DFT results

crystal  symmetry  method  volume [Å³ per atom]
YbInBr4  P2/m, No. 10  r2SCAN+rVV10  32.8
MgPtCuAl  F-43m, No. 216  r²SCAN  14.4
SrYNi2As2  P-3m1, No. 164  r²SCAN  19.8
LaMgNi10  Pmmm  r²SCAN  13.2